NbV₂S₆ in P3̄1m, trigonal was studied in LDA (remark: doubtful: it includes the strain energy of another functional's geometry), where its E_mix (ref. VS₂ and NbS₂, both P3̄m1) equals 28.70 meV/atom.